Simulation summary

francium rhenium oxide FrReO4 in I41/a, #88 by r²SCAN shifted to the HSE06 gap → photon energy hν at the 1 per micron onset of direct absorption 6.01 eV, theoretical optical absorption onset relative to Eg 0.05 eV, photon energy hν at the 10 per micron onset of direct absorption 6.07 eV, 589 nm absorption coefficient due to k-conserving transitions 0.00 per μm, theoretical maximum power conversion efficiency of a 0.5 μm thick solar cell from direct absorption 0.0 %
Li4MnSiO6 in C2, #5 by r²SCAN+U shifted to the HSE06 gap → photon energy hν at the 1 per micron onset of direct absorption 4.42 eV, theoretical optical absorption onset relative to Eg 0.05 eV, photon energy hν at the 10 per micron onset of direct absorption 4.50 eV, 589 nm absorption coefficient due to k-conserving transitions 0.00 per μm, theoretical maximum power conversion efficiency of a 0.5 μm thick solar cell from direct absorption 0.0 %
sodium barium terbium bromide NaBaTbBr6 in P-31c, #163 by r²SCAN+rVV10 shifted to the HSE06 gap (remark: 4f levels left out) → photon energy hν at the 1 per micron onset of direct absorption 5.74 eV, theoretical optical absorption onset relative to Eg 0.10 eV, photon energy hν at the 10 per micron onset of direct absorption 5.83 eV, 589 nm absorption coefficient due to k-conserving transitions 0.00 per μm, theoretical maximum power conversion efficiency of a 0.5 μm thick solar cell from direct absorption 0.0 %
bismuth vanadium oxide Bi24V2O41 in P222, #16 by r²SCAN shifted to the HSE06 gap → photon energy hν at the 1 per micron onset of direct absorption 3.31 eV, theoretical optical absorption onset relative to Eg 0.51 eV, photon energy hν at the 10 per micron onset of direct absorption 4.07 eV, 589 nm absorption coefficient due to k-conserving transitions 0.00 per μm, theoretical maximum power conversion efficiency of a 0.5 μm thick solar cell from direct absorption 2.4 %
C12H18F4O6 in P21212, #18 by r²SCAN+rVV10 shifted to the HSE06 gap → photon energy hν at the 1 per micron onset of direct absorption 7.08 eV, theoretical optical absorption onset relative to Eg 0.04 eV, photon energy hν at the 10 per micron onset of direct absorption 7.42 eV, 589 nm absorption coefficient due to k-conserving transitions 0.00 per μm, theoretical maximum power conversion efficiency of a 0.5 μm thick solar cell from direct absorption 0.0 %
sodium cadmium aluminum oxide NaCd2AlO4 in I-42m, #121 by r²SCAN shifted to the HSE06 gap → photon energy hν at the 1 per micron onset of direct absorption 3.15 eV, theoretical optical absorption onset relative to Eg 0.35 eV, photon energy hν at the 10 per micron onset of direct absorption 3.72 eV, 589 nm absorption coefficient due to k-conserving transitions 0.00 per μm, theoretical maximum power conversion efficiency of a 0.5 μm thick solar cell from direct absorption 2.7 %
cesium thallium fluoride Cs4TlF5 in I4, #79 by r²SCAN shifted to the HSE06 gap + spin-orbit coupling → photon energy hν at the 1 per micron onset of direct absorption 5.54 eV, theoretical optical absorption onset relative to Eg 0.04 eV, photon energy hν at the 10 per micron onset of direct absorption 5.54 eV, 589 nm absorption coefficient due to k-conserving transitions 0.00 per μm, theoretical maximum power conversion efficiency of a 0.5 μm thick solar cell from direct absorption 0.0 %
LuHCl2 in P63/mmc, #194 by r²SCAN+rVV10 shifted to the HSE06 gap → photon energy hν at the 1 per micron onset of direct absorption 5.56 eV, theoretical optical absorption onset relative to Eg 0.16 eV, photon energy hν at the 10 per micron onset of direct absorption 5.70 eV, 589 nm absorption coefficient due to k-conserving transitions 0.00 per μm, theoretical maximum power conversion efficiency of a 0.5 μm thick solar cell from direct absorption 0.0 %
Na2MgP2O7 in R32 by r²SCAN shifted to the HSE06 gap → photon energy hν at the 1 per micron onset of direct absorption 6.90 eV, theoretical optical absorption onset relative to Eg 0.73 eV, photon energy hν at the 10 per micron onset of direct absorption 8.45 eV, 589 nm absorption coefficient due to k-conserving transitions 0.00 per μm, theoretical maximum power conversion efficiency of a 0.5 μm thick solar cell from direct absorption 0.0 %
Ca2CrF6 in P21/c by r²SCAN+U shifted to the HSE06 gap → photon energy hν at the 1 per micron onset of direct absorption 5.86 eV, theoretical optical absorption onset relative to Eg 1.87 eV, photon energy hν at the 10 per micron onset of direct absorption 9.35 eV, 589 nm absorption coefficient due to k-conserving transitions 0.00 per μm, theoretical maximum power conversion efficiency of a 0.5 μm thick solar cell from direct absorption 0.0 %
La2MgZrO6 in P21/c by r²SCAN shifted to the HSE06 gap → photon energy hν at the 1 per micron onset of direct absorption 6.01 eV, theoretical optical absorption onset relative to Eg 0.07 eV, photon energy hν at the 10 per micron onset of direct absorption 6.23 eV, 589 nm absorption coefficient due to k-conserving transitions 0.00 per μm, theoretical maximum power conversion efficiency of a 0.5 μm thick solar cell from direct absorption 0.0 %
PbSb2O6-type strontium metaantimonate in P-31m, #162 by r²SCAN shifted to the HSE06 gap → photon energy hν at the 1 per micron onset of direct absorption 5.21 eV, theoretical optical absorption onset relative to Eg 0.38 eV, photon energy hν at the 10 per micron onset of direct absorption 5.71 eV, 589 nm absorption coefficient due to k-conserving transitions 0.00 per μm, theoretical maximum power conversion efficiency of a 0.5 μm thick solar cell from direct absorption 0.0 %
cesium yttrium zinc chloride CsYZn2Cl8 in R-3, #148 by r²SCAN+rVV10 shifted to the HSE06 gap → photon energy hν at the 1 per micron onset of direct absorption 5.33 eV, theoretical optical absorption onset relative to Eg 0.08 eV, photon energy hν at the 10 per micron onset of direct absorption 6.27 eV, 589 nm absorption coefficient due to k-conserving transitions 0.00 per μm, theoretical maximum power conversion efficiency of a 0.5 μm thick solar cell from direct absorption 0.0 %
leucophanite (NaCaBeSi2O6F) by r²SCAN shifted to the HSE06 gap → photon energy hν at the 1 per micron onset of direct absorption 7.72 eV, theoretical optical absorption onset relative to Eg 0.43 eV, photon energy hν at the 10 per micron onset of direct absorption 8.68 eV, 589 nm absorption coefficient due to k-conserving transitions 0.00 per μm, theoretical maximum power conversion efficiency of a 0.5 μm thick solar cell from direct absorption 0.0 %
RbEu(SeO4)2 in C2/m, #12 by r²SCAN shifted to the HSE06 gap → photon energy hν at the 1 per micron onset of direct absorption 3.53 eV, theoretical optical absorption onset relative to Eg 0.05 eV, photon energy hν at the 10 per micron onset of direct absorption 4.00 eV, 589 nm absorption coefficient due to k-conserving transitions 0.00 per μm, theoretical maximum power conversion efficiency of a 0.5 μm thick solar cell from direct absorption 1.1 %
potassium erbium indium iodide KErIn2I6 in R3, #146 by r²SCAN+rVV10 shifted to the HSE06 gap (remark: 4f levels left out) → photon energy hν at the 1 per micron onset of direct absorption 3.49 eV, theoretical optical absorption onset relative to Eg 0.11 eV, photon energy hν at the 10 per micron onset of direct absorption 3.62 eV, 589 nm absorption coefficient due to k-conserving transitions 0.00 per μm, theoretical maximum power conversion efficiency of a 0.5 μm thick solar cell from direct absorption 1.2 %